Computed values

With WC, we obtain for RbAgSe (space group P63/mmc) (on the lattice of RbAgS) (remark: doubtful: the gap is so narrow that the bands may be crossed or inverted) a calculated band gap of 0.07 eV.

Calculations on CdSnZn2Te4 (space group C2/m) (+2% biaxial strain in the (010) plane) with hybrid DFT (HSE06) yield a calculated band gap of 0.00 eV.

Calculations on TlTeH (space group P-1) (+0.8% biaxial strain in the (100) plane) with r2SCAN+rVV10 yield a calculated band gap of 0.53 eV.

With hybrid DFT (HSE06), we obtain for AgPdLaCa (space group Amm2) a calculated band gap of 0.00 eV.

Calculations on HgLiCsSe2 (space group I-4m2) with DD-r2SCANH yield a calculated band gap of 2.08 eV.

Calculations on xenotime-type gadolinium arsenate with SOGGA yield a calculated band gap of 3.61 eV.

Calculations on HfNb3 (space group Fm-3m) with hybrid DFT (HSE06) yield a calculated band gap of 0.00 eV.

With hybrid DFT (HSE06), we obtain for AuAgMg2Ba (space group I4mm) a calculated band gap of 0.00 eV.

With DD-RSH-CAM, we obtain for chalcopyrite zinc silicon arsenide (at 3 GPa) a calculated band gap of 1.63 eV. In the lab, ZnSiAs2 (chalcopyrite, I-42d) at ambient pressure shows a band gap of 1.7 eV (300 K, direct).

With hybrid DFT (HSE06), we obtain for ZnHgSSe (space group P3m1) (+2% biaxial strain in the (0001) plane) a calculated band gap of 0.85 eV.

With DFT (r2SCAN), we obtain for SnGe7Si4 (space group P1) (+1.6% biaxial strain in the (001) plane) a calculated band gap of 0.23 eV.

With hybrid DFT (HSE06), we obtain for IrAgS2 (space group R-3m) a calculated band gap of 1.87 eV.

With r2SCAN0, we obtain for zirconium germanate (ZrGeO4) (space group Cmmm) (at 2 GPa) a calculated band gap of 4.31 eV.

With hybrid DFT (HSE06), we obtain for HfAg2Cl6 (space group R-3) a calculated band gap of 4.46 eV.

With DFT (r2SCAN), we obtain for Al3InN2As2 (space group P3m1) (at 10 GPa) a calculated band gap of 0.00 eV.

Calculations on SrRaSTe (space group R3m) with r2SCAN+rVV10 yield a calculated band gap of 2.03 eV.

Calculations on PSe2S3F (space group P1) with HSE06+D3(BJ) yield a calculated band gap of 1.73 eV.

With optB88-vdW, we obtain for CuSr (space group R-3m) (-3% uniaxial strain along [0001]) a calculated band gap of 0.00 eV.

With DFT-PBEsol, we obtain for Hg4S2SeTe (space group Amm2) a calculated band gap of 0.00 eV.

With r2SCAN+rVV10, we obtain for RhSbSe (space group P213) (at 10 GPa) a calculated band gap of 0.95 eV.

Calculations on Au2AgNa3F6 (space group C2/m) with SCAN0 yield a calculated band gap of 3.99 eV.

Calculations on TaHfF6 (space group Fm-3m) with PBEsol+SOC (remark: doubtful: a missing or small moment may come from starting with too little spin, or none) yield a calculated band gap of 0.00 eV.

Calculations on AlNaS2 (space group P-3m1) with LMBJ yield a calculated band gap of 3.91 eV.

Calculations on In4Al2PBi5 (space group P3m1) with hybrid DFT (HSE06) yield a calculated band gap of 0.00 eV.